Within DD-r²SCANH, ordered Mg0.5Zn0.5S in I-42d (pressurized to 4 GPa) is found to have a computed band gap of 5.1 eV. Mg4RbP3 in P4/mmm was studied in HSE06, where its computed band gap equals 2.0 eV. LiNa3B2F10 in C2/m was studied in MGGAC, where its computed band gap equals 8.1 eV. Al2NiFe in P4/mmm (with the lattice vectors of FePdAl2) was studied in HSE06, where its computed band gap equals 0.0 eV.